Computed values

| compound | symmetry | system | theory | remark | result |
|---|---|---|---|---|---|
| SrRu₂O₆ | P-31m, No. 162 | silicon at the oxygen position, 16.7% Si substitution | PBEsol+SOC | - | calculated ε(lowest unoccupied) − ε(highest occupied) 0.000 eV |
| HgGe₂S₂ | R-3m, No. 166 | selenium at the sulfur position, substitution level 1/14 | DFT-PBEsol | - | calculated ε(lowest unoccupied) − ε(highest occupied) 0.167 eV; calculated largest gap near EF 0.359 eV |
| KTaO₃ | C2/m, No. 12 | hafnium at the tantalum position, substitution level 1/6 | SOGGA11-X | - | calculated ε(lowest unoccupied) − ε(highest occupied) 4.904 eV; cell spin magnetic moment 1 μ_B; largest local magnetic moment (spin contribution) 0.506 μ_B |
| scheelite-type YVO₄ | I4₁/a, No. 88 | hydrogen at the oxygen position, 12.5% H substitution | optB88-vdW | - | calculated ε(lowest unoccupied) − ε(highest occupied) 0.337 eV |
| MgCdHg2Te4 | P-42m | Al substituting for Cd, 1 in 4 | DFT (LDA) | - | calculated ε(lowest unoccupied) − ε(highest occupied) 0.000 eV |
| TiSi₃O₈ | C2, No. 5 | neutral silicon vacancy (site 1 of 2), 24-atom host supercell | DFT-PBEsol | doubtful | calculated ε(lowest unoccupied) − ε(highest occupied) 0.424 eV |
| Cu₂CdGeTe₄ | I-42m, No. 121 | calcium at the copper position, substitution level 1/8 | DFT-HSE06 | - | calculated ε(lowest unoccupied) − ε(highest occupied) 0.000 eV |
| CaMgGa₂ | Fm-3m, No. 225 | indium at the magnesium position, substitution level 1/8 | SOGGA | - | calculated ε(lowest unoccupied) − ε(highest occupied) 0.000 eV |